Calculations on cleavage through a sheet of Al on Ni sites in the (110) plane of nickel monoaluminide (NiAl) (space group Pm-3m, no. 221) (areal density 2.16 Al nm⁻² (1 in every 4 primitive cells of the plane), uncharged cell, interlayer spacing at the cut 2.02 Å, Ni and Al exposed on both surfaces) with r2SCAN (remark: not checked against measurements) yield a change in rigid work of separation per Al atom relative to the pure crystal of -0.89 eV, an ideal cleavage strength (rigid separation) of 26.5 GPa and a relative change in maximum cleavage stress compared with the pristine crystal of -5.2 %.
Calculations on cleavage through a sheet of Al on Si sites in the (001) plane of molybdenum disilicide (MoSi2) (space group I4/mmm, no. 139) (C11b structure, 2.44 Al per nm² or 1 per 4 primitive cells of the plane, charge-neutral cell, cleaved between atomic planes 1.33 Å apart, Si-terminated on both sides) with r²SCAN+rVV10 on r²SCAN geometries (remark: not checked against measurements) yield a change in rigid work of separation per Al atom relative to the pure crystal of -0.13 eV, an ideal cleavage strength (rigid separation, estimated at the opening where the r2SCAN stress peaks) of 34.7 GPa and a peak traction change Δσ_max/σ_max,0 relative to the pure crystal (estimated at the r²SCAN peak opening) of -4.5 %.